Simulation summary

Compound & Space group & Case & Theory & Result \\
\hline
GaAl3N4 & Pm & Si on N's site & the study of a defect (r2SCAN, along one configuration coordinate) & defect emission linewidth (FWHM) at room temperature 0.54 eV; defect electron-phonon coupling strength (Huang-Rhys S) 7.8 \\
Li$_{4}$LaP$_{2}$(0001) surface & R$\bar{3}$m & - & DFT (r2SCAN) & WF 1.98 eV \\
Ba$_{2}$La$_{3}$Ti$_{3}$NbO$_{15}$ & P3c1 & - & DFT (r2SCAN) & ΔE$_{f}$ -3.50 eV per atom \\
Cs$_{16}$Hg$_{7}$BeI$_{8}$Br$_{24}$ & Cm & - & HSEsol & average volume per atom 42.2 A^3/atom \\
Hf$_{2}$Zr$_{8}$MnBi$_{5}$ & I422 & - & DFT (r2SCAN) & modulus of rigidity 50 GPa; Young's modulus E 130 GPa \\
SmZrPt$_{6}$(100) surface & Fm$\bar{3}$m & - & DFT (r2SCAN) & surface energy σ 2.06 J/m2 \\
Mn3Fe3Ga2 & Pmmm & - & DFT (r2SCAN) & average energy of a set of vacancies 1.59 eV \\
Fe$_{11}$Ir$_{5}$ & P4/mmm & - & DFT (r2SCAN) & average volume per atom 13.0 A^3/atom \\